Simulation summary

When beta-MoB (crystal structure from r2SCAN, cell edges c, a, b in order of increasing length) is calculated with PBEsol + Boltzmann transport with a constant mean free path (remark: not checked against measurements), the orbital MR (B ⊥ I, Bλ = 100 T nm, three-axis average) is 0.84 %, the orbital MR (B ⊥ I, Bλ = 1000 T nm, three-axis average) is 24 %, the longitudinal orbital MR (three-axis average, field × mean free path = 100 T nm) is 0.47 % and the longitudinal orbital MR (three-axis average, field × mean free path = 1000 T nm) is 15 %.

When H_i in a-In-Ga-O (In:Ga = 2:1) (charge 0, H coordinated to In at 2.12 Å, nearest-neighbour O of H at 1.87 Å) is calculated with r2SCAN meta-GGA (remark: a learned potential made the glass), the Bader charge of H is -0.11 e.

We ran ωB97M-V//ωB97X-D3(BJ) on the gas-phase dissociative electron attachment e⁻ + Ta(NtBu)(NEtMe)2 → Ta(NEtMe)2 + NtBu⁻ (remark: not checked against measurements) and found that its thermochemical threshold at 0 K is 5.53 eV.

We ran HSE06 hybrid DFT on Si at an interstitial site (Si_i) in zinc-blende ZnSe (remark: a lower state may be missing; a charge may not be stable; this method missed its lab check on levels) and found that its emission FWHM at 300 K for hole capture in charge state +1 is 0.50 eV.

We ran transition-state theory on r2SCAN+rVV10 on the reaction MoF6 → MoF5* + F* at a full inhibitor layer of pyridine (bound by pyridine → C5H4N* + ½ H2; 4.7 per nm²) on bare W(110) (1.48 nm² cell, gas at 10 Pa) (remark: not checked against measurements; each molecule is taken to wait as the bound ion; from a constrained structure, not a true saddle; other bonds change too; the adsorbed precursor is ionized, so this holds only at about one per cell; the inhibitors move aside, over an unknown barrier; the product can fall back, so it assumes a further step that takes 1 s; the top may be a constrained point on the way into the layer; with estimated vibrations) and found that its log10 of the net rate per site in s⁻¹ at 250 °C, ignoring competing reactions is -7.2, its log10 of the net rate per site in s⁻¹ at 400 °C, ignoring competing reactions is -5.9 and its log10 of the net rate per site in s⁻¹ at 550 °C, ignoring competing reactions is -5.1.

When an O atom (bonded to 3 Ga; 2.62 Å from the defect) at an O vacancy holding one H (charge +1; as H on metal; the missing O was bonded to 3 Ga; nearest metals Ga at 1.9 Å, Ga at 2.1 Å, Ga at 2.3 Å, In at 3.0 Å and Ga at 3.4 Å) in amorphous In-Ga-O with In:Ga = 1:5 is calculated with r2SCAN meta-GGA (remark: such values missed their lab check; a learned potential made the glass), the ¹⁷O quadrupole coupling C_Q (eQV_zz/h) is 6.83 MHz and the quadrupole asymmetry parameter η is 0.33.

When a surface O atom (bonded to 3 Hf, and to Hf of the adsorbate; 1.2 Å below the adsorbate-free surface's top heavy atom) beside the adsorbed product of the step O-H* + Hf(NEt2)4 → O-Hf(NEt2)3* + HNEt2 on hydroxyl-covered monoclinic HfO2(-111) with OH densities of 2.3 nm⁻² (terminal) and 2.3 nm⁻² (bridging) (θ = 0.76 nm⁻²) is calculated with PBEsol ΔSCF on r2SCAN+rVV10 geometries (remark: its lab check passed, but had no case like this; the product may have lower forms), the EB(O 1s) (adsorbate-free surface E_vac = 0, calibrated to one experimental line) is 535.18 eV and the O 1s binding energy shift relative to the substrate peak is -0.17 eV.

When a Ga atom (neighbours O at 1.88, 1.90, 1.94 and 2.13 Å; nearest metal In at 3.00 Å; 1.93 Å from the defect) at an O vacancy (charge +1; the missing O was bonded to 1 In and 2 Ga; nearest metals Ga at 1.5 Å, Ga at 1.9 Å, In at 2.4 Å, Ga at 3.5 Å and Ga at 3.5 Å) in amorphous In-Ga oxide (In:Ga = 1:2) is calculated with HSE06 on r2SCAN geometries (remark: not checked against measurements; a learned potential made the glass; this method's Ga and In couplings were 30 to 70% too small in two measured radicals; the isotropic part lacks core polarization; this form is never the stable one in HSE06), the isotropic ⁶⁹Ga hyperfine interaction A_iso is 489 MHz, the principal ⁶⁹Ga hyperfine coupling constant of smallest magnitude is 457 MHz, the principal ⁶⁹Ga HFCC (middle in magnitude) is 459 MHz and the ⁶⁹Ga HFC tensor principal value of greatest magnitude is 552 MHz.

We ran HSE06 on r2SCAN geometries on an O atom (bonded to 2 In and 2 Zn; 2.66 Å from the defect) at an O vacancy (charge +2; the missing O was bonded to 1 In, 1 Ga and 2 Zn; nearest metals Zn at 2.1 Å, Zn at 2.1 Å, In at 2.4 Å, Ga at 2.6 Å and In at 3.0 Å) in amorphous In-Ga-Zn-O (In:Ga:Zn = 2:1:3) (remark: such values missed their lab check; a learned potential made the glass) and found that its ¹⁷O quadrupole coupling C_Q (eQV_zz/h) is -2.62 MHz.

We ran r2SCAN+rVV10 on the reaction NH2* + H* → NH3(g) (recombinative desorption) at two neighbouring top atoms (Al-NH2 and Al-H) on otherwise H-covered AlN(0001) (H on three top atoms in four, 1.00 nm² cell) (remark: its k-points omit Γ, so the gap may be too wide; the surface rearranged as it relaxed) and found that its E_HOMO (slab, vs. vacuum, before reaction) is -7.56 eV, its lowest unoccupied eigenvalue of the slab prior to the step (E_vac = 0) is -3.36 eV and its energy of the slab's highest occupied state with respect to vacuum after reaction and desorption of any gaseous byproduct is -5.61 eV.

We ran ωB97M-V//ωB97X-D3(BJ) on gaseous Sb(vinyl)⁻ (anion of: vinylantimony) and found that its GS spin multiplicity is 2.

We ran PBE0-D3(BJ) on gaseous SbH2(OtBu) and found that its r(Sb-H) between the central atom and the ligand is 1.722 Å, its r(Sb-O) between the central atom and the ligand is 1.959 Å, its q_IAO of the central Sb is 0.72 e and its Bader partial charge on the Sb centre is 1.32 e.

We ran rev-vdW-DF2 on the dissociation of adsorbed CHCHC(CHC)CHC into adsorbed CCHC(CHC)CHC and H on Co(0001) (remark: not checked against measurements) and found that its reaction energy with each species adsorbed separately is 0.02 eV.

When the reaction O-H* + AlMe3 → O-AlMe2* + CH4 (AlMe3 = trimethylaluminium) on a-Al2O3 slab with 7.2 surface OH per nm² (in-plane cell area 1.11 nm², pressure of the gas 10 Pa) is calculated with transition-state theory on rev-vdW-DF2//r2SCAN+rVV10 (remark: not checked against measurements; one patch of a glass that a learned potential made; the slab has a lower form), the Arrhenius-form activation energy for release of the gaseous product from the surface at 250 °C is 0.08 eV and the common logarithm of k_des in s⁻¹ for the volatile product at 250 °C is 12.3.

We ran CCSD(T)//ωB97X-D3(BJ) on the gas-phase reaction e + RuOF3 → RuOF2 + F⁺ + 2e (remark: not checked against measurements; some of this molecule's thresholds have a large triples correction) and found that its thermochemical threshold at 0 K is 20.21 eV.

We ran r2SCAN-D4//ωB97X-D3(BJ) on the gas-phase dissociative ionization e⁻ + ReMe4 → ReMe3 + CH3⁺ + 2 e⁻ (remark: not checked against measurements) and found that its thermochemical threshold at 0 K is 12.72 eV.

When scission of surface-bound BHOH into surface-bound BH and OH on Ru(0001) is calculated with rev-vdW-DF2 (remark: not checked against measurements; a bond is so stretched that an adsorbate may be little more than its pieces), the reaction energy with each species adsorbed separately is 0.92 eV.

When an O atom (bonded to 2 In and 1 Ga; 3.68 Å from the defect) at interstitial H (charge -1; as a hydroxyl; nearest metals Ga at 2.4 Å, In at 2.7 Å, Ga at 2.7 Å, In at 2.9 Å and Ga at 3.2 Å) in amorphous InGaZnO4 (cooled at 3 K/ps) is calculated with HSE06 on r2SCAN geometries (remark: such values missed their lab check; a learned potential made the glass; it may ionize in a larger cell; metals trap two of the electrons, and in HSE06 such forms are almost never as stable as charge +1), the ¹⁷O quadrupole coupling C_Q (eQV_zz/h) is 4.94 MHz.

When the reaction 1/2 [RhCl(PF3)2]2(g) → Rh(s) + 2 PF3(g) + 1/2 Cl2(g) is calculated with ωB97M-V with measured sublimation enthalpies (remark: this method missed its lab check), the enthalpy of reaction at 298 K is 1.54 eV.

We ran LAK on r2SCAN geometries on a Zn atom (neighbours O at 1.90, 1.91 and 1.96 Å; H at 1.71 Å; nearest metal Zn at 3.01 Å; 1.71 Å from the defect) at an O vacancy holding two H (charge +1; as two H on metals; the missing O was bonded to 4 Zn; nearest metals Zn at 1.8 Å, Zn at 1.9 Å, Zn at 2.3 Å, Zn at 2.4 Å and Zn at 3.1 Å) in amorphous In-Zn-O with In:Zn = 1:5 (remark: a learned potential made the glass; the structure isn't a minimum in HSE06; the isotropic part lacks core polarization; this form is never the stable one in HSE06) and found that its isotropic part of the ⁶⁷Zn hyperfine interaction is -15.5 MHz, its ⁶⁷Zn HFC tensor principal value of least magnitude is 0.3 MHz, its ⁶⁷Zn hyperfine coupling Ayy (intermediate-magnitude principal value) is -18.3 MHz and its ⁶⁷Zn hyperfine principal value (largest in magnitude) is -28.4 MHz.

We ran r2SCAN+rVV10 on Co(acac)3 adsorbed on α-cristobalite SiO2(101) with 4.9 single silanols per nm² (coverage 0.61 per nm², intact) and found that its E_def,surf is 0.38 eV, its deformation energy of the adsorbate is 0.13 eV, its interaction energy of the deformed adsorbate and surface is -1.93 eV and its change in nonlocal dispersion energy on adsorption is -0.64 eV.

We ran unimolecular rate theory on PBE0-D3(BJ) on gaseous CH3CHNH (p = 10 Pa, p(N2) = 100 Pa) (remark: the same calculation in ωB97M-V missed its lab check on main-group rates; faster routes may be missing) and found that its common logarithm of the upper bound to the total one-step unimolecular thermal decomposition rate in s⁻¹ at 100 °C is -33.9, its common logarithm of the upper bound to the total one-step unimolecular thermal decomposition rate in s⁻¹ at 200 °C is -23.2, its common logarithm of the upper bound to the total one-step unimolecular thermal decomposition rate in s⁻¹ at 300 °C is -16.2, its common logarithm of the upper bound to the total one-step unimolecular thermal decomposition rate in s⁻¹ at 400 °C is -11.4 and its temperature at which the upper bound on the total single-step unimolecular decomposition rate constant reaches 0.01 s⁻¹ is 765 °C.

We ran RPBE//rev-vdW-DF2 on the reaction SiI4* → SiI3* + I* on Si-terminated ZrSi2(021) (axes c < a < b) (remark: the barrier may be far too high, as the path may not begin at the reactant's lowest pose; it probably has a faster way to split; no saddle, as the path falls straight to the products) and found that its barrier along the proposed path, relative to the adsorbed reactant is 0.13 eV and its energy of the highest point on the proposed path relative to the gas-phase reactant is 0.18 eV.

We ran ωB97X-D3(BJ) on gaseous InCl2(dmp)⁻ (doublet, anion of: dichloro(3-dimethylaminopropyl)indium) and found that its carbon–indium–nitrogen angle is 74 degrees, its Cl-In-Cl bond angle is 103 degrees, its smallest Cl–In–N valence angle is 83 degrees and its maximum Cl–In–N valence angle is 173 degrees.